Computed values

HSE06 gives Cl6 Fr2 Te1 (Fm-3m, #225) a computed bandgap energy of 3.60 eV.
BEEF-vdW predicts that a neutral Pt<sub>Rh</sub> center in Pt1 Rh1 Sc1 Y1 (P4mm, #99) (32-atom cell, from the pure elements) (remark: doubtful: it includes the strain energy of another functional's geometry) has a ΔE<sub>f</sub> of -0.43 eV.
PBEsol gives a neutral Va<sub>Ba</sub> center in Au1 Ba1 Mg2 Zn1 (I4mm, #107) (25-atom cell) a DOS within ~0.4 eV of E<sub>F</sub> of 0.618 states/eV per atom.
HSE06 predicts that a neutral Va<sub>B</sub> center (4-fold site) in B3 Ir1 (P6<sub>3</sub>/mmc, #194) (32-atom cell, Ir-rich) (remark: doubtful: it includes the strain energy of another functional's geometry) has a ΔE<sub>f</sub> of 0.59 eV.
r2SCAN predicts that a neutral Va<sub>Cu</sub> center (site 2 of 2) in Al2 Cu1 Yb1 (C2/m, #12) (36-atom cell) has a DOS within ~0.4 eV of E<sub>F</sub> of 0.383 states/eV per atom.
r2SCAN gives Fe substituting for Mn in MnCo3Se4 (P-43m) (1 in 4) (remark: doubtful) a DOS within ~0.4 eV of E<sub>F</sub> of 0.584 states/eV per atom, a spin polarisation of the electronic states near the Fermi level of 14.91 %, a total spin moment per cell of 5.3 Bohr magnetons and a largest atomic spin magnetic moment of 2.734 Bohr magnetons.
r2SCAN predicts that an Al<sub>Ni</sub> center (next to 9 Ni and 3 Pd) in Ni4 Pd1 Pt2 (R3m, #160) (6.25% Al) has a unit cell dimension a of 2.669 Å, a c of 44.31 Å, an average of the 12 shortest interatomic distances from the doping site of 2.616 Å and a change in average atomic volume of 0.183 %.
HSE06 gives a neutral Pt<sub>Sn</sub> center (9-fold site) in Ba1 Pt1 Sn3 (I4mm, #107) (25-atom cell, from the pure elements) (remark: doubtful: it includes the strain energy of another functional's geometry) a ΔE<sub>f</sub> of -0.17 eV.